Computed values

Q: What does RPA@PBEsol//r2SCAN+rVV10 give for Ge(100)-(2×1) with one OH and one H on each dimer (OH all on the same side of the row) and adsorbed HCl (coverage 0.78 per nm², intact) (remark: not checked against measurements; at best metastable, as a reacted form is lower in r2SCAN+rVV10)?
A: The electronic adsorption energy ΔE_ads, exothermic negative is -0.23 eV.